Ti5Mn3 in P4/mmm / r2SCAN meta-GGA / mean Bader charge (Ti): 0.89 e / mean Bader charge (Mn): -1.49 e
LiErP4O12 (lithium erbium tetraphosphate) in C2/c / r2SCAN meta-GGA / mean Bader charge (Li): 0.91 e / mean Bader charge (Er): 2.38 e / mean Bader charge (P): 3.89 e / mean Bader charge (O): -1.57 e
GeNb4Se8 in P63/mmc / r2SCAN meta-GGA / mean Bader charge (Ge): 0.81 e / mean Bader charge (Nb): 1.44 e / mean Bader charge (Se): -0.82 e
CaAcZnGa in F-43m / r2SCAN meta-GGA / mean Bader charge (Ca): 1.32 e / mean Bader charge (Ac): 1.34 e / mean Bader charge (Zn): -1.06 e / mean Bader charge (Ga): -1.60 e
Bi2CoSnO6 in P21/c / r²SCAN+U / mean Bader charge (Bi): 1.95 e / mean Bader charge (Co): 1.42 e / mean Bader charge (Sn): 2.52 e / mean Bader charge (O): -1.30 e
L12 ZrRh3 / r2SCAN meta-GGA / mean Bader charge (Zr): 1.76 e / mean Bader charge (Rh): -0.59 e
CsCdHSe2 in Cmme / r²SCAN+rVV10 / mean Bader charge (Cs): 0.79 e / mean Bader charge (Cd): 0.73 e / mean Bader charge (H): 0.14 e / mean Bader charge (Se): -0.83 e
Ba6Bi2SbN in P21/c / r²SCAN+rVV10 / mean Bader charge (Ba): 1.24 e / mean Bader charge (Bi): -1.84 e / mean Bader charge (Sb): -1.85 e / mean Bader charge (N): -1.91 e
Nb3VIr4 in P2/m / r2SCAN meta-GGA / mean Bader charge (Nb): 1.24 e / mean Bader charge (V): 1.19 e / mean Bader charge (Ir): -1.23 e
NbSBr in F-43m / r2SCAN meta-GGA / mean Bader charge (Nb): 1.53 e / mean Bader charge (S): -0.92 e / mean Bader charge (Br): -0.61 e
V2GaC in R3m / r2SCAN meta-GGA / mean Bader charge (V): 1.18 e / mean Bader charge (Ga): -0.59 e / mean Bader charge (C): -1.77 e
HfZr2Se4 in C2/m / r2SCAN meta-GGA / mean Bader charge (Hf): 1.82 e / mean Bader charge (Zr): 1.54 e / mean Bader charge (Se): -1.22 e
B1 zinc(II) oxide / r2SCAN meta-GGA / mean Bader charge (Zn): 1.34 e / mean Bader charge (O): -1.34 e
AgCu2F6 in P21/c / r²SCAN+U / mean Bader charge (Ag): 1.29 e / mean Bader charge (Cu): 1.45 e / mean Bader charge (F): -0.70 e
ordered Rb3As0.5P0.5 in P-6m2 / r²SCAN+rVV10 / mean Bader charge (Rb): 0.66 e / mean Bader charge (As): -1.98 e / mean Bader charge (P): -2.00 e
Ca2IrPtZn in Imm2 / r2SCAN meta-GGA / mean Bader charge (Ca): 1.36 e / mean Bader charge (Ir): -1.43 e / mean Bader charge (Pt): -1.39 e / mean Bader charge (Zn): 0.10 e
B2 TiRu in Pm-3m / r2SCAN meta-GGA / mean Bader charge (Ti): 1.45 e / mean Bader charge (Ru): -1.45 e
ZnBe2Cl6 in C2/c / r2SCAN meta-GGA / mean Bader charge (Zn): 1.20 e / mean Bader charge (Be): 1.73 e / mean Bader charge (Cl): -0.78 e
Co2TeSeBr2 in Pmm2 / r²SCAN+rVV10 / mean Bader charge (Co): 0.53 e / mean Bader charge (Te): 0.11 e / mean Bader charge (Se): -0.34 e / mean Bader charge (Br): -0.41 e
TaNb2Mn8Al in P3m1 / r2SCAN meta-GGA / mean Bader charge (Ta): 0.60 e / mean Bader charge (Nb): 0.66 e / mean Bader charge (Mn): -0.33 e / mean Bader charge (Al): 0.69 e
BaLaAuS3 in Cmcm / r²SCAN+rVV10 / mean Bader charge (Ba): 1.50 e / mean Bader charge (La): 1.88 e / mean Bader charge (Au): -0.09 e / mean Bader charge (S): -1.10 e
LiUI4Cl2 in C2 / r²SCAN+rVV10 / mean Bader charge (Li): 0.90 e / mean Bader charge (U): 2.14 e / mean Bader charge (I): -0.44 e / mean Bader charge (Cl): -0.64 e
LaAgAl3 in Cmcm / r2SCAN meta-GGA / mean Bader charge (La): 1.40 e / mean Bader charge (Ag): -1.97 e / mean Bader charge (Al): 0.19 e
Y2TaNbGe2 in P-4m2 / r2SCAN meta-GGA / mean Bader charge (Y): 1.51 e / mean Bader charge (Ta): 0.37 e / mean Bader charge (Nb): 0.43 e / mean Bader charge (Ge): -1.90 e